Q: What does r2SCAN+rVV10 give for a single Au atom adsorbed at the B step edge (triangular microfacet) of Al(111) (remark: this method missed its lab check on barriers)?
A: The E_a for hopping on the upper terrace is 0.106 eV, the hopping activation energy along the base of the step is 0.626 eV, the hopping barrier for interlayer transport down the step, measured from the upper-edge site is 0.262 eV, the Ehrlich–Schwoebel barrier for hopping (step-descent saddle energy minus terrace saddle energy) is 0.142 eV, the interlayer diffusion barrier by the exchange (push-out) mechanism, from the upper step edge is 0.075 eV and the Ehrlich–Schwoebel barrier for exchange (step-descent saddle energy minus terrace saddle energy) is -0.044 eV.

Q: What does PBEsol give for a single Ru atom adsorbed at the B step edge (triangular microfacet) of Pd(111) (remark: the same calculation in r2SCAN+rVV10 missed its lab check on barriers; the adatom is metastable, as it's lower once it enters or rearranges the surface)?
A: The E_a for hopping on the upper terrace is 0.082 eV, the hopping activation energy along the base of the step is 0.591 eV, the hopping barrier for interlayer transport down the step, measured from the upper-edge site is 0.724 eV, the Ehrlich–Schwoebel barrier for hopping (step-descent saddle energy minus terrace saddle energy) is 0.792 eV, the interlayer diffusion barrier by the exchange (push-out) mechanism, from the upper step edge is 0.000 eV and the Ehrlich–Schwoebel barrier for exchange (step-descent saddle energy minus terrace saddle energy) is 0.067 eV.